Computed values

* Na5Pr4Si4O16F [I-4], O vacancy, site 8g at 0.2 0.77 0.05, in the growth that favours it most: r2SCAN with HSE06 band edges (remark: further charges may be stable) formation energy E_f of the defect with charge +2 for a Fermi level at the top of the valence band -6.36 eV, formation energy E_f of the defect with charge +1 for a Fermi level at the top of the valence band -2.45 eV, formation energy E_f of the defect with charge 0 for a Fermi level at the top of the valence band 1.04 eV
* L21 Fe2VGa, (111) face, top layer a half layer of Fe, then Ga: DFT-r2SCAN work function Φ 4.25 eV
* cassiterite (tin dioxide), Ag on the Sn site (Ag_{Sn}): DFT-HSE06 ZPL (e⁻ capture at q = 0) 1.44 eV, reorganization energy for electron capture by the q = 0 defect 0.87 eV, mean phonon energy Eph for capture of an electron by the 0 charge state 75 meV, HR factor S, lower limit (e⁻ capture, charge state 0) 11.6, classical energy barrier to non-radiative electron capture by the defect in charge state 0 0.10 eV
* C49 hafnium disilicide, (001) face, top layer HfSi2, then HfSi2: DFT-r2SCAN surface energy 1.51 J/m2